Simulation summary

Q: What does PBEsol give for tetragonal zircon BiVO4 (I41/amd) (+2.25% uniaxial strain along [001], other dimensions held)?
A: The theoretical E_g is 2.63 eV.

Task: estimate the HSEsol result for cubic RhCu (Pm-3m, No. 221).
Answer: theoretical E_g 0.00 eV

Q: What does PBE0 give for monoclinic In2Ga2Te3S3 (Cm, No. 8)?
A: The theoretical E_g is 1.60 eV.

Task: estimate the SG4 result for monoclinic TiNiCu2 (P2_1/m, No. 11) ((001) in-plane biaxial strain of +1%, no out-of-plane cell relaxation).
Answer: theoretical E_g 0.00 eV

Task: estimate the SCAN0 result for Ba2I3Br (P-3m1).
Answer: theoretical E_g 4.66 eV

Q: What does HSEsol give for orthorhombic Ag2FeSnS4 (Fmm2, No. 42) ((001) in-plane biaxial strain of +2%, no out-of-plane cell relaxation)?
A: The theoretical E_g is 1.30 eV.

Task: estimate the sX-LDA result for Ga2AlB2N5 (R3m).
Answer: theoretical E_g 3.68 eV

Task: estimate the r2SCAN0 result for monoclinic SiH4 (silane) (C2/c, No. 15) (at 6 gigapascals).
Answer: theoretical E_g 6.33 eV

Q: What does SCAN+rVV10 give for Al (P6/mmm)?
A: The theoretical E_g is 0.00 eV.
As measured, Al (phase not stated) has a band gap of 0 eV (a metal, no gap).

Q: What does RS-DDH give for monoclinic In2SnF6 (C2/m, No. 12)?
A: The theoretical E_g is 3.46 eV.

Q: What does LC-ωPBE give for Cu2MnHfS4 (I-42m) (-1% biaxial strain in the (010) plane)?
A: The theoretical E_g is 7.53 eV.

Q: What does GW (G0W0 from r2SCAN) give for Mg2Zn3S5 (Imm2)?
A: The theoretical E_g is 4.02 eV.

Q: What does GW (G0W0 from r2SCAN) give for tetragonal Sr2ZrTiO6 (P4/mmm, No. 123)?
A: The theoretical E_g is 3.62 eV.

Task: estimate the BEEF-vdW result for cubic Sc2GeO4 (Fd-3m, No. 227) (at 8 gigapascals).
Answer: theoretical E_g 1.96 eV

Q: What does HSE03 give for orthorhombic Mg2Pt4B (Cmmm, No. 65) (biaxially strained by -3% in the (001) plane)?
A: The theoretical E_g is 0.00 eV.

Task: estimate the r2SCAN-L result for tetragonal Ag2CuInS4 (I-42m, No. 121) (biaxially strained by +0.8% in the (001) plane).
Answer: theoretical E_g 0.00 eV